Simulation summary

ε-Fe, -3% [11-20] uniaxial strain by GGA-PBE (remark: doubtful) -> frequency of the lowest Γ-point optical mode (negative values denote imaginary frequencies) 234.2 1/cm
Ti2NP in R-3m by PET-OMat-S (machine-learned potential) -> frequency of the lowest Γ-point optical mode (negative values denote imaginary frequencies) 209.8 1/cm